We ran r2SCAN on AgZnCa$_{3}$Ba (Imm2) and found that its D(E) averaged from about 0.4 eV below to about 0.4 eV above E$_{F}$ is 0.836 states/eV per atom, its highest Γ-point phonon frequency of the simulation cell is 180.0 1/cm and its mixing energy relative to BaCa$_{3}$Zn$_{2}$ and BaCa$_{3}$Ag$_{2}$ in the P4mm structure is 5.786 meV atom⁻¹. We ran vdW-DF on Rh$_{9}$V$_{2}$Hf (P$\bar{3}$m1) (biaxially strained by +1.6% in the (0001) plane) and found that its D(E) averaged from about 0.4 eV below to about 0.4 eV above E$_{F}$ is 0.794 states/eV per atom. We ran WC on RuIrO$_{4}$ (Cmmm) (superlattice period 1 + 1) and found that its D(E) averaged from about 0.4 eV below to about 0.4 eV above E$_{F}$ is 0.509 states/eV per atom. We ran HSE06 on BiAu$_{2}$Sr$_{2}$Sb (P$\bar{4}$m2) and found that its D(E) averaged from about 0.4 eV below to about 0.4 eV above E$_{F}$ is 0.051 states/eV per atom and its mixing energy relative to SrAuBi and SrAuSb in the F$\bar{4}$3m structure is 1.938 meV atom⁻¹. We ran MN15-L on PtTi$_{4}$S$_{5}$Se$_{5}$ (P3m1) and found that its D(E) averaged from about 0.4 eV below to about 0.4 eV above E$_{F}$ is 0.212 states/eV per atom. When ordered Hf$_{0.75}$Zr$_{0.25}$B (Cm) is calculated with PBEsol, the D(E) averaged from about 0.4 eV below to about 0.4 eV above E$_{F}$ is 0.573 states/eV per atom, the Voigt–Reuss–Hill shear modulus is 155.7 GPa, the VRH-averaged elastic modulus E is 369.0 GPa, the highest Γ-point phonon frequency of the simulation cell is 628.4 1/cm, the mixing energy relative to HfB and ZrB in the Cmcm structure is 2.950 meV atom⁻¹ and the ν (Hill average) is 0.185. When Pb$_{7}$Pd$_{5}$ (I4mm) is calculated with HSE06, the D(E) averaged from about 0.4 eV below to about 0.4 eV above E$_{F}$ is 0.381 states/eV per atom. When Zn$_{3}$Cd$_{2}$Rh (P4/mmm) is calculated with vdW-DF-C09, the D(E) averaged from about 0.4 eV below to about 0.4 eV above E$_{F}$ is 0.327 states/eV per atom. When Ga2Al4N3As3 (Cm) is calculated with LDA, the D(E) averaged from about 0.4 eV below to about 0.4 eV above E$_{F}$ is 0.086 states/eV per atom. When CdZnIrSr (Cm) is calculated with PBEsol, the D(E) averaged from about 0.4 eV below to about 0.4 eV above E$_{F}$ is 0.503 states/eV per atom, the highest Γ-point phonon frequency of the simulation cell is 211.4 1/cm and the mixing energy relative to SrIrZn$_{2}$ and SrIrCd$_{2}$ in the R3m structure is 60.41 meV atom⁻¹. When SnGe$_{4}$Pb$_{7}$ (P3m1) is calculated with vdW-DF3-opt1, the D(E) averaged from about 0.4 eV below to about 0.4 eV above E$_{F}$ is 0.553 states/eV per atom. When GeSi5C5Sn (P3m1) (+1.6% biaxial strain in the (0001) plane, other dimensions held) is calculated with TM (remark: doubtful: the cell may not be fully relaxed), the D(E) averaged from about 0.4 eV below to about 0.4 eV above E$_{F}$ is 0.124 states/eV per atom, the E$_{strained}$ − E$_{unstrained}$ is 9.621 meV atom⁻¹ and the half-trace of the in-plane stress tensor (compression negative) is 6.439 GPa. When Cu$_{9}$Au$_{2}$Pt (P$\bar{3}$m1) is calculated with optPBE-vdW, the D(E) averaged from about 0.4 eV below to about 0.4 eV above E$_{F}$ is 0.280 states/eV per atom. When Zn$_{6}$AuCu$_{2}$Nb$_{3}$ (Cmmm) is calculated with LDA, the D(E) averaged from about 0.4 eV below to about 0.4 eV above E$_{F}$ is 0.406 states/eV per atom. We ran HSE06 on ScFe$_{2}$VN (P4/mmm) and found that its D(E) averaged from about 0.4 eV below to about 0.4 eV above E$_{F}$ is 0.377 states/eV per atom, its DOS spin polarization near E$_{F}$ is -26.38 % and its maximum atom-resolved spin moment is 2.748 Bohr magnetons. When MnFe3Al6 (Amm2) is calculated with PBEsol, the D(E) averaged from about 0.4 eV below to about 0.4 eV above E$_{F}$ is 0.778 states/eV per atom, the DOS spin polarization near E$_{F}$ is -38.79 %, the highest Γ-point phonon frequency of the simulation cell is 404.7 1/cm, the maximum atom-resolved spin moment is 1.506 Bohr magnetons and the mixing energy relative to Fe$_{2}$Al$_{3}$ and Mn$_{2}$Al$_{3}$ in the I4/mmm structure is 7.243 meV atom⁻¹. When Nb2CoIr (P4/mmm) is calculated with rVV10, the D(E) averaged from about 0.4 eV below to about 0.4 eV above E$_{F}$ is 1.060 states/eV per atom and the mixing energy relative to NbIr and NbCo in the P4/mmm structure is 8.708 meV atom⁻¹. We ran r²SCAN-L on Sn$_{3}$WS$_{3}$Se$_{5}$ (P3m1) and found that its D(E) averaged from about 0.4 eV below to about 0.4 eV above E$_{F}$ is 0.224 states/eV per atom. When Sn$_{4}$V$_{4}$ZrHf$_{3}$ (Amm2) is calculated with AM05, the D(E) averaged from about 0.4 eV below to about 0.4 eV above E$_{F}$ is 0.720 states/eV per atom. We ran optPBE-vdW on WCr$_{3}$Sb$_{8}$ (P422) (biaxially strained by -3.6% in the (110) plane) and found that its D(E) averaged from about 0.4 eV below to about 0.4 eV above E$_{F}$ is 0.675 states/eV per atom, its DOS spin polarization near E$_{F}$ is 28.16 %, its maximum atom-resolved spin moment is 2.770 Bohr magnetons, its E$_{strained}$ − E$_{unstrained}$ is 32.66 meV atom⁻¹ and its half-trace of the in-plane stress tensor (compression negative) is -7.067 GPa. We ran rev-vdW-DF2 on SrCaRu2Si2 (P4mm) and found that its D(E) averaged from about 0.4 eV below to about 0.4 eV above E$_{F}$ is 0.449 states/eV per atom. We ran r2SCAN on In$_{5}$AlNi$_{2}$Rh$_{4}$ (I4/mmm) (cell parameters taken from Co$_{4}$Ni$_{2}$AlIn$_{5}$) and found that its D(E) averaged from about 0.4 eV below to about 0.4 eV above E$_{F}$ is 0.363 states/eV per atom. When BiNiIn (F$\bar{4}$3m) is calculated with HSE06, the D(E) averaged from about 0.4 eV below to about 0.4 eV above E$_{F}$ is 0.379 states/eV per atom and the highest Γ-point phonon frequency of the simulation cell is 155.9 1/cm. We ran MS-PBEl on bcc Mo and found that its D(E) averaged from about 0.4 eV below to about 0.4 eV above E$_{F}$ is 0.608 states/eV per atom.